{"formula": "InZn₂", "sg": "R-3m, #166", "xc": "MACE-MPA-0 (machine-learned potential)", "remark": "without LO-TO splitting", "ω_max(Γ) [1/cm]": 151}
{"formula": "Ti2Pt", "sg": "I4/mmm", "xc": "PET-OMat-S (machine-learned potential)", "remark": "without LO-TO splitting", "ω_max(Γ) [1/cm]": 309}
{"formula": "NbMoRu", "sg": "P4/nmm, #129", "xc": "SevenNet-l3i5 (machine-learned potential)", "remark": "without LO-TO splitting", "ω_max(Γ) [1/cm]": 217}
{"formula": "MgMoF₆", "sg": "R-3, #148", "xc": "HSE06", "remark": "without LO-TO splitting", "ω_max(Γ) [1/cm]": 684}
{"formula": "YTeBr", "sg": "Pmmn, #59", "case": "ε_biax = +1% in the (001) plane", "xc": "rVV10", "remark": "without LO-TO splitting", "ω_max(Γ) [1/cm]": 187}
{"formula": "LiAgSe", "sg": "F-43m", "case": "on the lattice of LiAgTe", "xc": "PBEsol", "remark": "without LO-TO splitting", "ω_max(Γ) [1/cm]": 166}
{"formula": "SrGa₃", "sg": "R-3m, #166", "xc": "PET-OMat-S (machine-learned potential)", "remark": "without LO-TO splitting", "ω_max(Γ) [1/cm]": 168}
{"formula": "V₆WPt", "sg": "I4/mmm, #139", "xc": "PBEsol", "remark": "without LO-TO splitting", "ω_max(Γ) [1/cm]": 319}